the reaction cyclo[C(CH3)(O)CHCHCHCH]* → CH3C(O)CHCHCHCH* on Pt(111) by harmonic transition-state theory on r2SCAN+rVV10//rev-vdW-DF2 (remark: the same calculation in rev-vdW-DF2 missed its lab check on barriers) -> lg(k$_{fwd}$/s⁻¹) at 200 °C 4.7, lg(k$_{fwd}$/s⁻¹) at 300 °C 6.3, lg(k$_{fwd}$/s⁻¹) at 400 °C 7.5, log10 of the reverse rate coefficient in s⁻¹ at 300 °C 1.5
*SiH$_2$OH → *SiHOH + *H over Ru(10-11) by harmonic transition-state theory on RPBE//rev-vdW-DF2 -> lg(k$_{fwd}$/s⁻¹) at 200 °C 12.8, lg(k$_{fwd}$/s⁻¹) at 300 °C 12.8, lg(k$_{fwd}$/s⁻¹) at 400 °C 12.8, log10 of the reverse rate constant in s⁻¹ at 300 °C, per site at unit coverages 10.4
reaction SiH3Cl* → SiH3* + Cl* on Si-terminated MnP-type RhSi(011) (axes b < a < c) precovered with 8.8 Cl per nm², lateral cell area: 1.58 nm² by harmonic transition-state theory on r2SCAN+rVV10//rev-vdW-DF2 (remark: the same calculation in rev-vdW-DF2 missed its lab check on clean surfaces' barriers) -> lg(k$_{fwd}$/s⁻¹) at 200 °C -5.7, lg(k$_{fwd}$/s⁻¹) at 300 °C -2.6, lg(k$_{fwd}$/s⁻¹) at 400 °C -0.5, log10 of the reverse rate constant in s⁻¹ at 300 °C, per site at unit coverages -4.3, log10 of the reactive sticking probability at 300 °C, assuming no blocking by the layer -15.7
reaction Al(CH3)2* + RuF5* → Al(CH3)2F* + RuF4* on the Al/Ru-terminated RuAl(110) surface by harmonic transition-state theory on r2SCAN+rVV10//rev-vdW-DF2 (remark: the same calculation in rev-vdW-DF2 missed its lab check on barriers; the slab's lower magnetic state isn't used) -> log10 of the forward rate coefficient in s⁻¹ per surface site at 200 °C, for unit coverages of the reactants 10.8, log10 of the forward rate coefficient in s⁻¹ per surface site at 300 °C, for unit coverages of the reactants 11.0, log10 of the forward rate coefficient in s⁻¹ per surface site at 400 °C, for unit coverages of the reactants 11.1
CCHCHCHCC* dissociation to CCCHCHCC* and H* on C54-phase TiSi$_2$(131) with mixed Si/Ti termination (indexed with a < b < c) by harmonic transition-state theory on r2SCAN+rVV10//rev-vdW-DF2 (remark: the same calculation in rev-vdW-DF2 missed its lab check on barriers; the surface itself rearranges; a much lower path may exist) -> lg(k$_{fwd}$/s⁻¹) at 200 °C -1.7, lg(k$_{fwd}$/s⁻¹) at 300 °C 1.0, lg(k$_{fwd}$/s⁻¹) at 400 °C 2.8, log10 of the reverse rate constant in s⁻¹ at 300 °C, per site at unit coverages 2.9
the reaction CH3CO* → CH3C* + O* on Al/Cu-terminated η2-CuAl(001) (axes b < c < a) by harmonic transition-state theory on RPBE//rev-vdW-DF2 -> lg(k$_{fwd}$/s⁻¹) at 200 °C 2.3, lg(k$_{fwd}$/s⁻¹) at 300 °C 4.0, lg(k$_{fwd}$/s⁻¹) at 400 °C 5.2, log10 of the reverse rate constant in s⁻¹ at 300 °C, per site at unit coverages 1.4
the reaction C2H6* → 2 CH3* on Rh(100) by harmonic transition-state theory on rev-vdW-DF2 (remark: this method missed its lab check on barriers) -> lg(k$_{fwd}$/s⁻¹) at 200 °C -4.6, lg(k$_{fwd}$/s⁻¹) at 300 °C -1.8, lg(k$_{fwd}$/s⁻¹) at 400 °C 0.2, log10 of the reverse rate constant in s⁻¹ at 300 °C, per site at unit coverages -1.0, log10 of the reaction probability per gas-surface collision at 300 °C -13.3
decomposition of adsorbed Hf(HCl)(NH)Cl to adsorbed Hf(NH)Cl and adsorbed HCl on Hf/N-terminated HfN(100) by harmonic transition-state theory on r2SCAN+rVV10//rev-vdW-DF2 (remark: the same calculation in rev-vdW-DF2 missed its lab check on barriers; freeing the products takes more than this barrier; a reactant or product has no intact minimum; further bonds break past the saddle) -> lg(k$_{fwd}$/s⁻¹) at 200 °C 10.0, lg(k$_{fwd}$/s⁻¹) at 300 °C 10.4, lg(k$_{fwd}$/s⁻¹) at 400 °C 10.7
Ir(CH$_2$CHCH$_2$)$_3$(ads) → Ir(CH$_2$CHCH$_2$)$_2$(CH$_2$CHCH)(ads) + H(ads) on Ir(111) at a CH$_2$CHCH$_2$ precoverage of 3.1 nm⁻², lateral cell area: 1.61 nm² by harmonic transition-state theory on optB88-vdW//rev-vdW-DF2 (remark: the same calculation in rev-vdW-DF2 missed its lab check on clean surfaces' barriers; the barrier may be far too high, as the path may not begin at the reactant's lowest pose; may be too fast, as any rise to the separated fragments isn't counted) -> lg(k$_{fwd}$/s⁻¹) at 200 °C 7.3, lg(k$_{fwd}$/s⁻¹) at 300 °C 8.3, lg(k$_{fwd}$/s⁻¹) at 400 °C 9.0
*Al(CH$_3$)F → *Al(CH$_3$) + *F on NiAl(100) (Al-terminated) by harmonic transition-state theory on optB88-vdW//rev-vdW-DF2 (remark: the same calculation in rev-vdW-DF2 missed its lab check on barriers) -> lg(k$_{fwd}$/s⁻¹) at 200 °C 9.2, lg(k$_{fwd}$/s⁻¹) at 300 °C 9.9, lg(k$_{fwd}$/s⁻¹) at 400 °C 10.3, log10 of the reverse rate constant in s⁻¹ at 300 °C, per site at unit coverages 5.9
reaction Mo((CH$_3$)$_3$CN)2(N(CH$_3$)$_2$)2* → Mo(CH$_3$C(CH$_2$)(CH$_3$)N)((CH$_3$)$_3$CN)(N(CH$_3$)$_2$)2* + H* on Mo(110) precovered with 4.6 CO per nm², lateral cell area: 1.75 nm² by harmonic transition-state theory on rev-vdW-DF2 (remark: this method missed its lab check on clean surfaces' barriers; may be too fast, as any rise to the separated fragments isn't counted) -> lg(k$_{fwd}$/s⁻¹) at 200 °C 6.9, lg(k$_{fwd}$/s⁻¹) at 300 °C 7.9, lg(k$_{fwd}$/s⁻¹) at 400 °C 8.7
the reaction Co(CO)3(NO)* → Co(CO)2(NO)* + CO* on Al/Co-terminated CoAl(110) precovered with 17.6 Co per nm², 0.91 nm² cell by harmonic transition-state theory on RPBE//rev-vdW-DF2 (remark: may include the slab's own magnetism; it may split as it lands; only an estimate, as no saddle converged; may be too fast, as any rise to the separated fragments isn't counted; further bonds break past the saddle) -> lg(k$_{fwd}$/s⁻¹) at 200 °C 7.2, lg(k$_{fwd}$/s⁻¹) at 300 °C 8.2, lg(k$_{fwd}$/s⁻¹) at 400 °C 8.9